| formula | case | method | remark | integrated IR absorption intensity per cell, polarised along the surface normal [km/mol] |
|---|---|---|---|---|
| α-cristobalite SiO2(101) with 4.9 single silanols per nm² | band of the rock of CH3 bonded to Si (mixed with the antisymmetric Si-C stretch of CH3 bonded to Si; the 2nd highest in wavenumber of 3 such; 2 modes per cell) at the reacting site before the step O-SiMe3* + SiH(NMe2)3 → O-SiH(NMe2)2* + SiMe3(NMe2) (earlier: SiMe3(NMe2) binds at O-H and loses NMe2 as HNMe2), 1.6 nm² cell | rev-vdW-DF2 | not checked against measurements | 0.2 |
| Ru(0001), with a quarter layer of O in hcp hollows (2×2) | band of the rock of CH3 bonded to Ru (the higher in wavenumber of 2 such; one mode per cell) at the reacting site after the step InMe3 → InMe2* + Me*, 1.0 nm² cell | r²SCAN+rVV10 | not checked against measurements; the product may have lower forms | 0.0 |
| NH<sub>2</sub>/NH-terminated β-Si<sub>3</sub>N<sub>4</sub>(0001) (6.0 NH<sub>2</sub> nm⁻², 6.0 NH nm⁻²) | band of the symmetric N-H stretch of weakly hydrogen-bonded NH2 bonded to Hf and Si (one mode per cell) at the reacting site before the step N-HfCl2(NH2)* + NH3 → N-HfCl(NH2)2* + HCl (earlier: HfCl4 binds at N-H and loses Cl as HCl, then NH3 replaces the grafted group's Cl with NH2, releasing HCl), lateral cell size 1.5 nm² | PBEsol | not checked against measurements | 0.6 |
| pristine Si(001)(2×1) | band of the bend of SiH bonded to three Si (2 modes per cell) at the reacting site after the step SbH3(g) → SbH2* + H* (at the two atoms of one dimer (bare Si and bare Si)), lateral cell size 2.4 nm² | r²SCAN+rVV10 | not checked against measurements; the product may have lower forms | 0.5 |
| O/Ir(111) at θ = 1/4 ML, fcc hollow sites, (2×2) | band of the bend of CH bonded to two C and Ru (the 5th highest in wavenumber of 6 such; 7 modes per cell) at the reacting site after the step Ru(EtCp)2 → C14H17Ru* + H* (Ru(EtCp)2 dissociates at a C-H bond of an ethyl's CH3), lateral cell size 1.0 nm² | r²SCAN+rVV10 | not checked against measurements; the product may have lower forms | 4.8 |
| pristine Mo(110) | band of the in-plane vibration of H bonded to three Mo (mixed with the up-and-down vibration of H bonded to three Mo; 2 modes per cell) at the reacting site after the step BH3 → BH2* + H*, lateral cell size 1.1 nm² | PBEsol | not checked against measurements; the product may have lower forms | 0.3 |
| OH-terminated α-Al<sub>2</sub>O<sub>3</sub>(0001) with 15.3 bridging OH nm⁻² | band of the O-H stretch of weakly hydrogen-bonded OH bonded to two Al (the lower in wavenumber of 2 such; one mode per cell) at the reacting site before the step O-SiMe3* + AlMe3 → O-AlMe2* + SiMe4 (earlier: SiMe3(NMe2) binds at O-H and loses NMe2 as HNMe2), lateral cell size 1.4 nm² | rev-vdW-DF2 | not checked against measurements | 4.0 |
| amorphous InGaZnO<sub>4</sub> with 6.9 OH/nm² | band of the antisymmetric deformation of CH3 bonded to Si (4 modes per cell) at the reacting site after the step O-H* + O-SiMe2(NMe2)* → (O)2SiMe2* + HNMe2 (earlier: SiMe2(NMe2)2 binds at O-H and loses NMe2 as HNMe2), lateral cell size 1.2 nm² | rev-vdW-DF2 | not checked against measurements; one small patch, and a learned potential made the glass; the product may have lower forms | 2.1 |